Simulation summary

When wurtzite Zn0.67Mg0.33O with Sc on 12.5% of the cation sites and compensating vacancies on 6.25% of the cation sites (stress-free, one quasi-random Zn23Mg16Sc6O48 cell) is calculated with DFT-PBEsol (remark: not checked against measurements; functionals disagree widely), the kt² is 33.4 %.

When Ca and Zr co-doped wurtzite GaN (16.7% and 16.7% of cation sites, respectively) ((0001) film, +2% epitaxial strain, one Ga32Ca8Zr8N48 SQS supercell) is calculated with r2SCAN+rVV10 (remark: not checked against measurements), the kt² is 13.1 %.

We ran r2SCAN+rVV10 on Ca-doped wurtzite Zn0.67Mg0.33O with Ca on 16.7% of cation sites (fully relaxed, single Zn24Mg16Ca8O48 SQS) (remark: not checked against measurements) and found that its kt² is 24.3 %.

When wurtzite GaN with Fe on 16.7% of the cation sites (stress-free, one quasi-random Ga40Fe8N48 cell) is calculated with r2SCAN+rVV10 (remark: not checked against measurements; an electronic state is unsure), the kt² is 1.5 %.

When Sr and Ge co-doped wurtzite AlN (25% and 25% of cation sites, respectively) (fully relaxed, single Al24Sr12Ge12N48 SQS) is calculated with hybrid DFT (HSE06) (remark: the same calculation in r2SCAN+rVV10 missed its lab check), the kt² is 1.4 %.

When Li and Ta co-doped wurtzite GaN (16.7% and 16.7% of cation sites, respectively) (fully relaxed, single Ga32Li8Ta8N48 SQS) is calculated with DFT-PBEsol (remark: not checked against measurements; the gap is narrow, which makes responses unsure; functionals disagree widely), the kt² is 4.0 %.